{"compound": "In4Ga3N3As4", "space_group": "R3m", "method": "DFT (r2SCAN)", "remark": "without LO-TO splitting", "top zone-centre optical mode [1/cm]": 612}
{"compound": "ZrPbO4", "space_group": "I4_1md", "method": "DFT-PBEsol", "remark": "doubtful", "static dielectric constant ε_0": 30.8}
{"compound": "K2RuZnC6N6", "space_group": "Fm-3m", "method": "DFT (LDA)", "directionally averaged hole effective mass (harmonic mean) [m_0]": 2.019}
{"compound": "Cs2NiF5", "space_group": "P4/mmm", "system": "uniaxial strain ∥ [001]: -2.4%", "method": "DFT (r2SCAN)", "mean atomic volume [A^3/atom]": 20.7}
{"compound": "Ti2W3C5", "space_group": "Amm2", "method": "DFT (r2SCAN)", "E_form [eV atom⁻¹]": -0.17}
{"compound": "Mo3Ge2Sn", "space_group": "P3m1", "method": "DFT-PBEsol", "E_form [eV atom⁻¹]": 0.61}
{"compound": "Rb2KAlF6", "space_group": "P-3m1", "method": "SevenNet-l3i5 (machine-learned potential)", "bulk modulus K [GPa]": 11}
{"compound": "Ti2IrSi5", "space_group": "C222", "method": "DFT-PBEsol", "mean density of states in a window of roughly ±0.2 eV centred on E_F [states/eV per atom]": 0.476, "G_Hill [GPa]": 81.81, "Young's modulus (Voigt–Reuss–Hill average) [GPa]": 211.6, "Voigt-Reuss-Hill Poisson ratio ν_VRH": 0.293, "polycrystalline longitudinal elastic wave velocity v_l [km/s]": 6.516, "v_t (polycrystal) [km/s]": 3.523}
{"compound": "Al5P3Sb2", "space_group": "Imm2", "method": "hybrid DFT (HSE06)", "calculated electronic band gap [eV]": 0.93}
{"compound": "Al2PSb", "space_group": "Pmc21", "system": "+0.5% biaxial strain in the (001) plane", "method": "HLE17", "calculated minimum vertical band gap [eV]": 1.559}
{"compound": "MoAu3", "space_group": "Pmmn", "method": "PBEsol+DMFT", "calculated electronic band gap [eV]": 0.00}
{"compound": "Ni3Ga2Zn", "space_group": "P-3m1", "method": "DFT (r2SCAN)", "intrinsic resistivity at 300 K [μΩ·cm]": 9.7}